Calculated properties

Formula & Space group & Method & Debye temperature from elastic constants [K] \\
\hline
Ba$_2$MgAs$_2$ & Cmc2$_1$ & PBEsol & 227.9 \\
CaAgO$_2$ & C2/m & SevenNet-l3i5 (machine-learned potential) & 369.1 \\
Ag$_{2}$BeI$_{4}$ & I$\bar{4}$2m, tetragonal & PBEsol & 120.5 \\
Ta$_6$Mo$_5$Co & Immm & PBEsol & 361.1 \\
Sn$_5$CdTe$_3$Se$_3$ & P1 & PET-MAD-S 1.6 (machine-learned potential) & 169.1 \\
TiV$_3$Ru$_2$Si$_4$ & Amm2 & PET-OMat-S (machine-learned potential) & 560.8 \\
NiCoRuSi$_2$ & Pmma & MACE-MPA-0 (machine-learned potential) & 468.9 \\
Zn$_5$S$_2$SeTe$_2$ & I-4m2 & PBEsol & 270.9 \\
Ga$_3$PAs$_2$ & C2/m & r2SCAN & 298.5 \\
HfZrN$_2$ & Pmmn & PBEsol & 583.0 \\
Nb$_2$NiGe$_2$ & C2/m & PBEsol & 426.5 \\
Cs$_3$Rb$_2$CuBi$_2$ & R-3m & PBEsol & 103.4 \\
La2AgCu & Pmn21 & PBEsol & 158.8 \\
CsNa$_2$TaSe$_4$ & I-42m & PBEsol & 128.8 \\
SrMgZn & P-6m2 & PBEsol & 207.9 \\
Pb$_4$Sn$_4$Se$_2$TeS$_5$ & Immm & PBEsol & 234.4 \\